We ran HSE06 on r2SCAN geometries on a Ga atom (neighbours O at 1.80, 1.88 and 1.99 Å; H at 1.79 Å; nearest metal Zn at 2.70 Å; 1.7 Å from the defect) at an O vacancy holding one H (charge 0; as H on metal; the missing O was bonded to 3 Ga; nearest metals Ga at 1.7 Å, Ga at 2.0 Å, Ga at 2.0 Å, Zn at 3.5 Å and Ga at 3.5 Å) in amorphous oxide of Ga and Zn in the atomic ratio 2:1 (remark: not checked against measurements; a learned potential made the glass; this method's Ga and In couplings were 30 to 70% too small in two measured radicals; the isotropic part lacks core polarization; this form is never the stable one in HSE06) and found that its ⁶⁹Ga isotropic hyperfine coupling constant is 585 MHz, its ⁶⁹Ga hyperfine tensor principal component with the smallest absolute value is 554 MHz, its ⁶⁹Ga hyperfine tensor eigenvalue of second-largest magnitude is 558 MHz and its largest-magnitude principal value of the ⁶⁹Ga hyperfine tensor is 642 MHz.